Computed values

We ran rev-vdW-DF2 on a bilayer of α-In2Se3 (fourfold side up) on α-In2Se3 (fourfold side down) in AbBcA AcBbA stacking (anion sites in capitals, lowest plane first, at a biaxial strain of +1%) (remark: not checked against measurements; sensitive to the choice of valence shells) and found that its E_tot − E_tot(AbBcA BaCcB stacking) is 116.02 meV per unit cell and its distance from the top atomic plane of the lower layer to the bottom atomic plane of the upper layer is 3.798 Å.